crystal & symmetry & system & functional & remark & computed electronic band gap [eV] & lab value \\
\hline
YFe₄Si₂ (100) surface & P4₂/mnm, No. 136 & film thickness 3.5 Å & HSE06 hybrid DFT & - & 0.00 & - \\
UOSe & P4/nmm & (100) surface, 3.8 Å film & r2SCAN meta-GGA & doubtful & 0.00 & - \\
tetragonal zircon BiVO₄ (100) surface & - & film thickness 7.3 Å & HISS+SOC & - & 4.65 & - \\
Ga₂O₃ & Pbcn, No. 60 & - & vdW-DF-cx & - & 2.53 & Ga2O3 (β, monoclinic): band gap = 4.8 eV (approximate) \\
La3Pt4ZnCd3 & Cm & - & vdW-DF-cx & - & 0.00 & - \\
BaMg₂AuZn (100) surface & I4mm, No. 107 & film thickness 9.0 Å & HSE06 hybrid DFT & - & 0.00 & - \\
Sr₃CaCd₄P₆ & Cm, No. 8 & - & PBEsol+D3(BJ) & - & 0.30 & - \\
MgCdSSe (010) surface & Pm, No. 6 & film thickness 14.6 Å & HSE06 hybrid DFT & - & 2.93 & - \\
PdAuAgIn & I-4m2 & (100) surface, 10.4 Å film & HSE06 hybrid DFT & - & 0.00 & - \\
Y₂O₃ & - & (001) slab, ca. 13 Å thick, outermost yttrium exchanged for scandium & HSE06 hybrid DFT & - & 4.80 & - \\
double perovskite MgLa₂ZrO₆ & - & - & r2SCAN meta-GGA & - & 4.79 & - \\
IrCo₂Ga & F4̄3m, No. 216 & - & HSE12s & - & 0.00 & - \\
Nb4Mo & I4/m & (110) surface, 20.6 Å film & HSE12 & - & 0.00 & - \\
K₂VBr₆ (111) surface & Fm3̄m, No. 225 & film thickness 17.6 Å & BEEF-vdW & - & 0.00 & - \\
CaIr₂SiGe (100) surface & P4/nmm, No. 129 & film thickness 8.3 Å & r2SCAN+D3(BJ)-ATM & - & 0.00 & - \\
K₂NaRhF₆ (110) surface & Fm3̄m, No. 225 & film thickness 11.8 Å & HISS & - & 5.39 & - \\
Mg₃Sc₃Pd₂Au (101̄0) surface & P6̄2m, No. 189 & film thickness 18.7 Å & HSE12 & - & 0.00 & - \\
MoCo₃Si₄ & R3, No. 146 & - & LAK & - & 0.00 & - \\
AuCu₅ & - & (101̄0) slab, thickness ≈ 12 Å, indexed as {11-20} in the underlying hexagonal cell, Zn substituted for the outermost Cu & HSE06 hybrid DFT & - & 0.00 & - \\
Np₂AsP & P4/mmm, No. 123 & - & LDA (VWN) & - & 0.00 & - \\
Ge2SSe3 & P-1 & - & rev-vdW-DF2 & - & 0.00 & - \\
Hf₃Ta₃W₂C₈ & P2/m, No. 10 & - & HISS+SOC & - & 0.00 & - \\
Ca₄PbTe₅ (100) surface & I4/mmm, No. 139 & film thickness 9.0 Å & HSE06 hybrid DFT & - & 1.90 & - \\
NaGaO₂ (010) surface & Pna2₁, No. 33 & film thickness 10.8 Å & PBEsol+D3 & - & 2.42 & - \\